Task: estimate the r2SCAN+rVV10//rev-vdW-DF2 result for Al(C2H5)3* → Al(C2H5)2* + C2H5* on the Al/Sc-terminated Al3Sc(111) surface with 16.4 preadsorbed Al atoms/nm² (1.16 nm² cell) (remark: the same calculation in rev-vdW-DF2 missed its lab check on clean surfaces' barriers; the surface itself rearranges; an adsorbed state may be short-lived).
Answer: activation barrier from the adsorbed reactant 0.16 eV

Q: What does DFT (PBEsol) give for interstitial F at the coincidence interface of C54 TiSi2(001) with Ti-terminated TiN(111) (one solute atom per 1.38 nm², matched at 7:19 surface cells, rotated by 4.2°, TiN strained by -3.1% and -3.6%, with a the shortest axis and c the longest) (remark: not checked against measurements; an idealized interface, with no sites tried inside the TiN; the host has moments that may be an artifact; the interface was relaxed in a higher electronic state)?
A: The segregation energy from an interstitial site in bulk TiSi2 (negative if bound) (most stable site) is -2.66 eV.